DFT results

Task: estimate the rev-vdW-DF2 result for the band of the bend of SnH bonded to three Si (2 modes per cell) at the reacting site before the step Cl* + H* → HCl(g) (at neighbouring atoms of two dimers in one row (Si-Cl and Sn-H)) on 2×1 Si(001) surface (clean except at the reaction site) (A_cell = 2.4 nm²) (remark: not checked against measurements).
Answer: surface-normal component of the infrared intensity per cell 0.2 km/mol

Q: What does PBEsol give for the band of the Si-C stretch of CH3 bonded to Si (mixed with the rock of CH3 bonded to Si; bend of NH bonded to two Si; one mode per cell) at the reacting site after the step N-H* + SiMe3Cl → N-SiMe3* + HCl on β-Si3N4(0001) surface terminated with 6.0 NH2 and 6.0 NH per nm² (A_cell = 1.5 nm²) (remark: not checked against measurements; the product may have lower forms; less sure, as it couples to atoms that were held; rough, from few k-points)?
A: The infrared band strength per cell, summed over the two in-plane axes is 89 km/mol.

Task: estimate the rev-vdW-DF2 result for the band of the torsion of OH bonded to Si (the lower in wavenumber of 2 such; 2 modes per cell) at the reacting site after the step O-SiHCl2* + H2O → O-SiHCl(OH)* + HCl (earlier: SiHCl3 binds at O-H and loses Cl as HCl) on a-SiO2 (4.1 OH/nm²) (A_cell = 1.5 nm²) (remark: not checked against measurements; one small patch, and a learned potential made the glass; the product may have lower forms; less sure, as it couples to atoms that were held).
Answer: surface-normal component of the infrared intensity per cell 27 km/mol

Q: What does rev-vdW-DF2 give for the band of the rock of CH3 bonded to N (the 2nd highest in wavenumber of 3 such; one mode per cell) at the reacting site after the step O-H* + SiMe2(NMe2)2 → O-SiMe2(NMe2)* + HNMe2 on hydroxylated monoclinic HfO2(-111), with 2.3 terminal OH and 2.3 bridging OH per nm² (1.3 nm² cell) (remark: not checked against measurements; the product may have lower forms)?
A: The surface-normal component of the infrared intensity per cell is 0.6 km/mol.

Q: What does r2SCAN+rVV10 give for the band of the bend of OH bonded to two Al (the 3rd highest in wavenumber of 4 such; 2 modes per cell) at the reacting site after the step O-H* + Hf(MeCp)2Me(OMe) → O-Hf(MeCp)2(OMe)* + CH4 on hydroxylated α-Al2O3(0001), with 15.3 bridging OH per nm² (1.4 nm² cell) (remark: not checked against measurements; the product may have lower forms; less sure, as it couples to atoms that were held)?
A: The surface-normal component of the infrared intensity per cell is 26 km/mol.

Task: estimate the r2SCAN+rVV10 result for the band of the Ge-H stretch of GeH bonded to three Ge (one mode per cell) at the reacting site before the step SiH2Cl2(g) → SiHCl2* + H* (at two bonded surface atoms (bare Ge and bare Ge)) on Ge(110) slab with H atoms on the remaining surface sites (A_cell = 1.4 nm²) (remark: not checked against measurements; this method's intensities are noisy on Si and Ge, and weak ones by twofold or more).
Answer: surface-normal component of the infrared intensity per cell 12 km/mol